DFT results

The reaction Ta(NMe2)5 → Ta(NMe2)4* + NMe2* (dissociative adsorption) on clean α-quartz SiO2(0001) terminated with Si–O–Si bridges (simulation cell of area 1.44 nm²) was studied in r2SCAN+rVV10, where its change in the cell's outward dipole (at the transition state, from the surface before the step) equals 0.87 e Å. The etch step (*N)2(*NH)SiCl + HF(g) + NH3(g) → (*N)(*NH)SiClF + *NH + NH3(g) (HF breaking the Si-N back bond (to *N), with NH3 as the proton's relay) on β-Si3N4(0001) slab covered with 6.0 Cl/nm² and 6.0 NH/nm² (in-plane cell area of 1.50 nm²) was studied in r2SCAN+rVV10, where its change in the cell's outward dipole (after the step, with any gaseous product gone, from the surface before the step) equals -0.08 e Å. Within r2SCAN+rVV10, the etch step H(g) → H (on the site's neighbour Si), with none of the surface's bonds parted (the first reaction of H• near the Si-Si back bond of (*Si)2SiCl2; once the site has reacted with 1 Cl2) on Si0.5Ge0.5(100)-(2×1):Cl (one Cl per dimer atom) (near the site: one Si that starts bonded to Si at 2.33, Si at 2.35, Si at 2.35 and Ge at 2.41 Å, 1.22 nm² cell) (remark: includes the strain of a crowded layer; one random arrangement of the alloy; the saddle may be that of another motion) is found to have a change in the cell's outward dipole (at the transition state, from the surface before the step) of 0.01 e Å, a Hirshfeld charge of the reacting Si atom (at the transition state) of -0.01 e and a Hirshfeld charge of the reacting H atom (at the transition state) of -0.03 e. The etch step (*Si)3SiBr + HF(g) → (*Si)2SiBrF + *SiH (HF breaking the Si-Si back bond) on bromine-terminated silicon (111) with one Si-Br bond per top-layer atom (in-plane cell area of 1.15 nm²) was studied in r2SCAN+rVV10 (remark: other bonds change too; the product probably lies well above its usual form), where its change in the cell's outward dipole (with the products adsorbed, from the surface before the step) equals 0.04 e Å.